DFT results

Within Boltzmann equation in r2SCAN, rocksaline MgWN2 (temperature: 300) is found to have a mean lattice thermal conductivity in r2SCAN at 300 K of 77.9 W/(m K), a lattice thermal conductivity in its worst direction at 300 K by the Boltzmann equation in r2SCAN of 40.14 W/(m K), a ratio of the best direction's lattice thermal conductivity to the worst's at 300 K by the Boltzmann equation in r2SCAN of 2.41, a mean width of the phonons, as a share of their frequency, at 300 K by the Boltzmann equation in r2SCAN of 0.4 % and a share of the lattice thermal conductivity that is tunnelling between modes at 300 K by the Boltzmann equation in r2SCAN of 0.0 %.
Within r2SCAN, averaged at 300 K, trigonal rubidium vanadium oxide Rb4V2O7 (P-3m1) is found to have a mean hole mass of 3.75 mₑ.
In the lab, NaF (NaCl structure, Fm-3m) shows a cohesive energy of 3.92 eV per atom. In the lab, NaF (cubic, Fm-3m) shows a density of 2.79 g/cm³ (single crystal, 298 K). tetragonal sodium fluoride NaF (P42/mcm) was studied in r2SCAN+rVV10, where its density equals 2.60 g/cm³, its energy above competing phases equals 37 meV/atom and its cohesive energy equals 3.95 eV/atom.
merenskyite (PdTe2) was studied in GGA-PBEsol, where its spin polarisation of the current, negative for the minority spin equals 0.0 % and its mean plasma frequency within the layers equals 5.85 eV.
cubic zirconium rhodium carbide ZrRh3C (Pm-3m) was studied in GGA-PBE, where its volume equals 14 Å³ per atom.
rhombohedral KBaSCl (R3m) was studied in vdW-DF-cx, where its formation energy equals -2.1 eV per atom.
LiPbSn2 (P4/mmm) was studied in linear response in PBEsol, where its electron-phonon coupling λ equals 0.82.
In experiments on AlN (F-43m), the band gap is 5.34 eV (zinc blende, indirect). Within HSE06 hybrid DFT, 3C-AlN is found to have a computed band gap of 4.6 eV.
CsBrClF (P4mm) was studied in HSE06 hybrid DFT, where its computed band gap equals 3.6 eV.
tetragonal sodium strontium tantalum oxide Na2SrTa2O7 (I4/mmm) was studied in HSE06 hybrid DFT, where its computed band gap equals 3.6 eV.
Zr2PN (P63/mmc) was studied in r2SCAN+rVV10, where its volume equals 15 Å³ per atom.
Within HSE06 hybrid DFT, rhombohedral magnesium scandium tantalum oxide Mg2ScTaO6 (R32) is found to have a computed band gap of 5.3 eV.